First-principles data

Task: estimate the HSE06//r²SCAN+rVV10 result for the initially clean α-MoO<sub>3</sub>(010) surface after adsorption of 7.0 HCl molecules per nm² (1.29 nm² supercell) (remark: a rebuilt layer, which a real surface needn't reach; the slab may be too thin).
Answer: highest occupied energy level in the top half of the slab with respect to vacuum -8.74 eV and conduction band edge of the slab's upper half on the absolute (vacuum) scale -6.07 eV

Q: What does HISS give for interstitial H in amorphous In-Ga-Zn oxide (In:Ga:Zn = 1:1:2) (remark: a learned potential made the glass; not checked against measurements)?
A: The standard deviation among samples of the +1/-1 charge-state transition level, taking the energetically most favourable site for each charge and only hydridic H at charge -1 is 0.15 eV.